Task: estimate the r²SCAN on PBEsol geometries result for O randomly substituted for N in hexagonal TaN in P-6m2 (2.9 defects per 100 lattice sites, i.e. 6% of the N sublattice).
Answer: approximate relative contribution of tantalum to the PDOS at EF 100 %, approximate relative contribution of nitrogen to the PDOS at EF 0.0 % and approximate relative contribution of oxygen to the PDOS at EF 0.0 %

Q: What does r2SCAN meta-GGA give for Cu_i at the As core of the Lomer edge dislocation in cubic GaAs in F-43m (Burgers vector 1/2⟨110⟩, line along ⟨110⟩, glide plane (001), core structure: 5/7 ring, one defect per 16.0 Å of line) (remark: the crystal between the cell's cores is strongly sheared)?
A: The nearest-neighbor distance of Cu at the dislocation core, charge state -1 is 2.35 Å, the Löwdin charge on Cu at the dislocation core in charge state -1 is 0.72 e, the distance from the dislocation core center to the most stable site, q = -1 is 3.7 Å and the excess Voronoi volume of its most stable site in the clean dislocation core, for charge state -1 is 11.6 %.

Task: estimate the r²SCAN+rVV10//rev-vdW-DF2 result for CH2CC(O)CCHCHC adsorbed on the Ir(111) surface (remark: the same calculation in rev-vdW-DF2 missed its lab check).
Answer: E_form (ref. CH4(g), H2O(g), H2(g)) 8.16 eV

Q: What does optB88-vdW//rev-vdW-DF2 give for MoO(OH)Br2* → MoO2Br2* + H* on Mo(111) (remark: this method puts whole depositions too far uphill)?
A: The energy change of the surface reaction, each species adsorbed on its own is -0.93 eV.